Calculated properties

Crystal; Case; Method; Result
fifth transition state in the aqueous cleavage of the Si-N bond of Si(NH2)2F-NHSiH3 (a cluster model of silicon nitride) by HF with H3O⁺; "3 further explicit waters, etchant at 1 mol/L, its parts already together, associative path; at this point: Si-N breaks"; B3LYP-D4/C-PCM; "interatomic distance r(Si-N) for the bond to the departing group 3.217 Å; imaginary frequency magnitude 46 cm-1"
second intermediate minimum on the reaction profile for Si–N scission by OH⁻ in the water-solvated silicon nitride model cluster SiF3-N(SiH3)2; "3 further explicit waters, etchant at 1 mol/L, associative path; at this point: adduct"; B3LYP-D4/C-PCM; interatomic distance r(Si-N) for the bond to the departing group 1.807 Å
fifth intermediate in the aqueous cleavage of the Si-N bond of Si(NH2)2F-NHSiH3 (a cluster model of silicon nitride) by water (helped by HF); "3 further explicit waters, etchant at 1 mol/L, associative path; at this point: adduct"; B3LYP-D4/C-PCM; interatomic distance r(Si-N) for the bond to the departing group 1.791 Å
first intermediate in the aqueous cleavage of the Si-N bond of Si(NHSiH3)3-NH2 (a cluster model of silicon nitride) by HF with H3O⁺; "3 further explicit waters, etchant at 1 mol/L, its parts already together, associative path; at this point: adduct"; B3LYP-D4/C-PCM; "interatomic distance r(Si-N) for the bond to the departing group 1.997 Å; new Si–F bond length 1.763 Å; ∠(new ligand–central atom–leaving group) 180 deg"
activated complex in the gas-phase protolytic reaction between SiH3N(CH3)2 and HI that yields SiH3I and HN(CH3)2; singlet path, step 2 of 2; ωB97X-D3(BJ); "length of the Si–N bond that is cleaved in the reaction 1.98 Å; MBO of the Si–N bond that breaks in the reaction 0.66; length of the H–I bond that is cleaved in the reaction 2.56 Å; MBO of the H–I bond that breaks in the reaction 0.08; r(Si–I) for the bond made in the reaction 2.73 Å; MBO(Si–I) for the bond formed during the reaction 0.72"
third transition state in the aqueous cleavage of the Si-N bond of Si(NHSiH3)3-NH2 (a cluster model of silicon nitride) by HO2⁻ (keeping its O-O bond); "3 further explicit waters, etchant at 1 mol/L, associative path; at this point: Si-O forms"; B3LYP-D4/C-PCM; "interatomic distance r(Si-N) for the bond to the departing group 2.041 Å; imaginary frequency magnitude 91 cm-1; incipient Si–O bond length 2.570 Å; ∠(incoming group···central atom–leaving group) 79 deg"
seventh transition state in the aqueous cleavage of the Si-N bond of Si(NH2)2(OH)-NHSiH3 (a cluster model of silicon nitride) by water (helped by acetic acid); "3 further explicit waters, etchant at 1 mol/L, associative path; at this point: Si-N breaks"; B3LYP-D4/C-PCM; "interatomic distance r(Si-N) for the bond to the departing group 2.818 Å; imaginary frequency magnitude 58 cm-1"
third transition state in the aqueous cleavage of the Si-N bond of Si(NH2)(OH)2-N(SiH3)2 (a cluster model of silicon nitride) by acid hydrolysis with H3O⁺; "3 further explicit waters, etchant at 1 mol/L, associative path; at this point: H transfer"; B3LYP-D4/C-PCM; "interatomic distance r(Si-N) for the bond to the departing group 1.865 Å; imaginary frequency magnitude 665 cm-1"
third transition state for Si–N bond cleavage in Si(NH2)3-NHSi(CH3)3 (SiCN cluster model) by H3PO4 in water; "3 further explicit waters, etchant at 1 mol/L, associative path; at this point: H transfer"; B3LYP-D4/C-PCM; "interatomic distance r(Si-N) for the bond to the departing group 1.983 Å; imaginary frequency magnitude 666 cm-1"
the fourth transition state in the aqueous cleavage of the Si-N bond of Si(NH2)2F-NHSiH3 (a cluster model of silicon nitride) by acid hydrolysis with H3O⁺; "4 further explicit waters, etchant at 1 mol/L, associative path; at this point: Si-N breaks"; B3LYP-D4/C-PCM; "interatomic distance r(Si-N) for the bond to the departing group 3.377 Å; imaginary frequency magnitude 43 cm-1"
second transition state in the aqueous cleavage of the Si-N bond of Si(NHSiH3)2(NH2)-NHSiH3 (a cluster model of silicon nitride) by acid hydrolysis with H3O⁺; "3 further explicit waters, etchant at 1 mol/L, associative path; at this point: H transfer"; B3LYP-D4/C-PCM; "interatomic distance r(Si-N) for the bond to the departing group 1.758 Å; imaginary frequency magnitude 486 cm-1"
first intermediate on the aqueous Si–N cleavage pathway for H3PO4-assisted water attack on the silicon nitride cluster Si(NHSiH3)3-NH2; "3 further explicit waters, etchant at 1 mol/L, associative path; at this point: adduct"; B3LYP-D4/C-PCM; "interatomic distance r(Si-N) for the bond to the departing group 2.034 Å; new Si–O bond length 1.820 Å; ∠(new ligand–central atom–leaving group) 177 deg"